Simulation summary

formula & symmetry & system & functional & remark & result \\
\hline
tungstic oxide & P6_3/mcm & P substitutional on O (next to 1 W), 1 of 18 replaced & rSCAN & doubtful: it includes the strain energy of another functional's geometry & substitution energy 5.66 eV \\
Ta3W2Mo & P2/m & (100)-oriented surface, 5.6 Å thick layer & optB88-vdW & - & density of states within about 0.2 eV of the Fermi level 0.969 states/eV per atom \\
Sc4AsTe3 & I4/mmm & (100)-oriented surface, 5.7 Å thick layer & LDA & - & work function 3.88 eV \\
HfGaAl2 & I4/mmm & neutral Ga on the Al site, 36-atom supercell, elemental reference states & r²SCAN+D3(BJ)-ATM & - & defect formation energy 0.00 eV \\